{"compound": "Pd5SnSe", "space_group": "P4/mmm", "system": "neutral Pd vacancy (12-fold site), 28-atom cell, from the pure elements", "method": "DFT-r2SCAN", "defect formation energy [eV]": 1.0}
{"compound": "TiCo₈ intermetallic", "space_group": "I4/mmm", "system": "neutral vacant Co site (next to 10 Co and 2 Ti), titanium-rich, 27 atoms/cell", "method": "MACE-MPA-0 (machine-learned potential)", "defect formation energy [eV]": 1.5}
{"compound": "Ti₂TaAl₉ intermetallic", "space_group": "Fmmm", "system": "neutral vacant Al site (site 2 of 4), 36-site supercell, all Δμ = 0 relative to the elemental phases", "method": "DFT-HSE06", "remark": "doubtful: it includes the strain energy of another functional's geometry", "defect formation energy [eV]": 2.9}
{"compound": "MgPd2Zn", "space_group": "I4/mmm", "system": "neutral Pd vacancy, 32-atom cell, from the pure elements", "method": "MS0", "remark": "doubtful: it includes the strain energy of another functional's geometry", "defect formation energy [eV]": 1.8}
{"compound": "Mo₃VTe₈ (molybdenum vanadium telluride)", "space_group": "Pmm2", "system": "neutral vacant Te site (site 3 of 4), 24-site supercell, all Δμ = 0 relative to the elemental phases", "method": "DFT-HSE06", "remark": "doubtful: it includes the strain energy of another functional's geometry", "defect formation energy [eV]": 2.0}
{"compound": "ZrTi₂Fe₃ intermetallic", "space_group": "P4/mmm", "system": "neutral vacant Ti site, 54-site supercell, all Δμ = 0 relative to the elemental phases", "method": "DFT-PBEsol", "remark": "doubtful", "defect formation energy [eV]": 4.3}
{"compound": "LaAg₅ intermetallic", "space_group": "F4̄3m", "system": "neutral vacant La site, lanthanum-rich, 24 atoms/cell", "method": "r²SCAN+SOC", "defect formation energy [eV]": 3.1}
{"compound": "MgZn5S5Se", "space_group": "Pm", "system": "neutral S vacancy (site 2 of 5), 24-atom cell, from the pure elements", "method": "DFT-HSE06", "defect formation energy [eV]": 4.1}
{"compound": "NbIrNi₄ intermetallic", "space_group": "F4̄3m", "system": "neutral vacant Ni site, 24-site supercell, all Δμ = 0 relative to the elemental phases", "method": "DFT-PBEsol", "defect formation energy [eV]": 1.5}
{"compound": "Mg₂Zr₂Ti intermetallic", "space_group": "I4/mmm", "system": "neutral vacant Mg site, 65-site supercell, all Δμ = 0 relative to the elemental phases", "method": "DFT (LDA)", "remark": "doubtful: it includes the strain energy of another functional's geometry", "defect formation energy [eV]": 1.4}
{"compound": "Cu₂FeSiSe₄", "space_group": "Fmm2", "system": "neutral vacant Se site (site 1 of 2), 32-site supercell, all Δμ = 0 relative to the elemental phases", "method": "vdW-DF-cx", "remark": "doubtful: it includes the strain energy of another functional's geometry", "defect formation energy [eV]": 1.6}
{"compound": "NaLaNiWO₆", "space_group": "P2₁/m", "system": "neutral vacant O site (site 2 of 4), 40-site supercell, all Δμ = 0 relative to the elemental phases", "method": "DFT-HSE06", "remark": "doubtful: it includes the strain energy of another functional's geometry", "defect formation energy [eV]": 5.7}
{"compound": "Ga3Al4P7", "space_group": "R3", "system": "neutral P-on-Ga antisite, 28-atom cell, from the pure elements", "method": "DFT (LDA)", "remark": "doubtful: it includes the strain energy of another functional's geometry", "defect formation energy [eV]": 2.6}
{"compound": "TlIn₄I₅ (thallium indium iodide)", "space_group": "R3̄m", "system": "neutral vacant I site (site 3 of 3), 30-site supercell, all Δμ = 0 relative to the elemental phases", "method": "SCAN", "remark": "doubtful: it includes the strain energy of another functional's geometry", "defect formation energy [eV]": 2.8}
{"compound": "Nb4B2SnGe", "space_group": "P-6m2", "system": "neutral Ge vacancy, 32-atom cell, from the pure elements", "method": "DFT-PBEsol", "defect formation energy [eV]": 2.7}
{"compound": "Pd5CuSn2", "space_group": "Pbam", "system": "neutral Pd vacancy (site 3 of 3), 32-atom cell, from the pure elements", "method": "vdW-DF3-opt1", "remark": "doubtful: it includes the strain energy of another functional's geometry", "defect formation energy [eV]": 1.4}
{"compound": "LiInP₂O₇", "space_group": "P2₁", "system": "neutral Li interstitial, 44-site supercell, all Δμ = 0 relative to the elemental phases", "method": "DFT-r2SCAN", "defect formation energy [eV]": -0.4}
{"compound": "Pb₈S₇Se", "space_group": "Cmmm", "system": "neutral Se on the S site (site 3 of 3), 32-site supercell, all Δμ = 0 relative to the elemental phases", "method": "DFT-r2SCAN", "remark": "doubtful: it includes the strain energy of another functional's geometry", "defect formation energy [eV]": 0.1}
{"compound": "Mg₂Pt₉Ga intermetallic", "space_group": "P4/mmm", "system": "neutral vacant Pt site (site 1 of 4), 24-site supercell, all Δμ = 0 relative to the elemental phases", "method": "MACE-MPA-0 (machine-learned potential)", "defect formation energy [eV]": 1.0}
{"compound": "In₂Al₃N₅ (indium aluminum nitride)", "space_group": "I4̄m2", "system": "neutral Al on the In site, 50-site supercell, all Δμ = 0 relative to the elemental phases", "method": "DFT-HSE06", "remark": "doubtful: it includes the strain energy of another functional's geometry", "defect formation energy [eV]": -3.1}
{"compound": "AlGeTe₃", "system": "neutral vacant Ge site in a sheet, 40-site supercell, all Δμ = 0 relative to the elemental phases", "method": "r²SCAN+D3(BJ)", "remark": "doubtful: it includes the strain energy of another functional's geometry", "defect formation energy [eV]": 2.4}
{"compound": "Hf₂Ru₆C (hafnium ruthenium carbide)", "space_group": "Fm3̄m", "system": "neutral Ru on the Hf site, 36-site supercell, all Δμ = 0 relative to the elemental phases", "method": "TM", "remark": "doubtful: it includes the strain energy of another functional's geometry", "defect formation energy [eV]": 2.0}
{"compound": "Nb5Mo3", "space_group": "P4/mmm", "system": "neutral C interstitial, 32-atom cell, Nb-rich", "method": "DFT-PBEsol", "defect formation energy [eV]": 0.3}
{"compound": "Cu₉ZnGa₂ intermetallic", "space_group": "P4/mmm", "system": "neutral Zn on the Cu site (site 1 of 4), 48-site supercell, all Δμ = 0 relative to the elemental phases", "method": "PET-OMAD-S (machine-learned potential)", "defect formation energy [eV]": -0.1}
{"compound": "SrMg₄La intermetallic", "space_group": "F4̄3m", "system": "neutral Mg interstitial, 24-site supercell, all Δμ = 0 relative to the elemental phases", "method": "r²SCAN+D3(BJ)-ATM", "defect formation energy [eV]": 2.1}
{"compound": "Rb₂LaBiS₄ (rubidium lanthanum bismuth sulfide)", "space_group": "P2/m", "system": "neutral Bi on the La site, 32-site supercell, all Δμ = 0 relative to the elemental phases", "method": "DFT-PBEsol", "defect formation energy [eV]": 4.4}
{"compound": "Cs₂LiYI₆ (cesium lithium yttrium iodide)", "space_group": "Fm3̄m", "system": "neutral vacant Y site, 40-site supercell, all Δμ = 0 relative to the elemental phases", "method": "r²SCAN+rVV10", "remark": "doubtful: it includes the strain energy of another functional's geometry", "defect formation energy [eV]": 9.4}
{"compound": "B₆P₂AsSb₃", "space_group": "P3m1", "system": "neutral vacant Sb site (site 1 of 3), 48-site supercell, all Δμ = 0 relative to the elemental phases", "method": "DFT-PBEsol", "defect formation energy [eV]": 4.7}
{"compound": "Sc₂NiIn intermetallic", "space_group": "P4/mmm", "system": "neutral vacant In site, 32-site supercell, all Δμ = 0 relative to the elemental phases", "method": "SOGGA11", "remark": "doubtful: it includes the strain energy of another functional's geometry", "defect formation energy [eV]": 1.3}
{"compound": "Pd₅Sn intermetallic", "space_group": "Cmmm", "system": "neutral vacant Pd site (site 1 of 3), palladium-rich, 36 atoms/cell", "method": "MS-PBEl", "remark": "doubtful: it includes the strain energy of another functional's geometry", "defect formation energy [eV]": 0.9}
{"compound": "AlPSSe₃", "space_group": "P1", "system": "neutral Se on the S site, 36-site supercell, all Δμ = 0 relative to the elemental phases", "method": "DFT (LDA)", "remark": "doubtful: it includes the strain energy of another functional's geometry", "defect formation energy [eV]": 0.4}
{"compound": "Zr₅C₄N", "space_group": "C2/m", "system": "neutral vacant C site (site 1 of 2), 30-site supercell, all Δμ = 0 relative to the elemental phases", "method": "r²SCAN+SOC", "defect formation energy [eV]": 1.8}